Simulation summary

Task: estimate the DFT (r2SCAN) result for an O atom (bonded to 1 In, 1 Ga and 2 Zn at 1.86 to 2.25 Å) in amorphous oxide with a metal composition of In:Ga:Zn = 2:1:3 (defect-free, quenched sample 6) (remark: such values missed their lab check; a learned potential made the glass).
Answer: ¹⁷O C_Q -2.52 MHz and η (EFG) 0.69

Q: What does RPBE on rescaled r2SCAN geometries give for a self-supporting film (orientation (112), thickness 1.13 nm) of NbAs in I41md (10 atomic layers, unlike faces with the top one Nb-terminated, with 3.2 O atoms/nm² adsorbed in an ordered layer on the top face) (remark: this method missed its lab check on elements' work functions)?
A: The mean work function φ (upper and lower surfaces) is 4.39 eV.

Task: estimate the HSE06 on r2SCAN geometries result for a Ga atom (bonded to 5 O; 3.21 Å from the defect) at an O vacancy (charge +2; the missing O was bonded to 2 Ga and 1 Zn; nearest metals Zn at 2.1 Å, Ga at 2.4 Å, Ga at 2.6 Å, Ga at 2.9 Å and Ga at 3.2 Å) in Ga-Zn-O in the amorphous phase (Ga:Zn at. ratio 5:1) (remark: such values missed their lab check; a learned potential made the glass).
Answer: quadrupole interaction constant C_Q of the ⁷¹Ga nucleus 13.5 MHz

Task: estimate the DFT (r2SCAN) result for vanadium at the aluminum position in alpha-Al2O3 (net spin 1 μB at charge +1 and 2 μB at charge 0) (remark: such values missed their lab check).
Answer: emission linewidth at 0 K for electron capture by the +1 charge state 0.77 eV and PL band width W(0 K) for hole capture by the 0 state 0.70 eV